Crystal; Symmetry; Case; Functional; Result
orthorhombic ordered Ge0.5Si0.5O2; Cmmm; (001) in-plane biaxial strain of +3%, no out-of-plane cell relaxation; LDA; "lowest optical phonon at the zone centre (negative if imaginary) 199.3 cm⁻¹; mean electronic relative permittivity 3.978"
H4AsF; P63mc; -; r2SCAN+D4; mean electron effective mass 0.60 electron masses
Ta2TiSi6; C222; -1% uniaxial strain along [010]; PBEsol; "density of states within about 0.2 eV of the Fermi level 0.231 states/eV per atom; energy relative to the unstrained cell 1.699 meV/atom; uniaxial stress, positive in tension -3.778 GPa"
tetragonal Co9NbTaTi; P4mm; +0.8% biaxial strain parallel to (001); PBEsol; strain normal to the (001) plane -0.791 %